DFT results

crystal	case	functional	remark	reaction threshold energy from thermochemistry at 0 K [eV]
the gas-phase ion-pair formation e⁻ + c-C2H4O → C2H3O⁺ (SMILES [CH]1CO1) + H⁻ + e⁻	parent molecule: ethylene oxide	ωB97M-V//ωB97X-D3(BJ)	not checked against measurements	11.14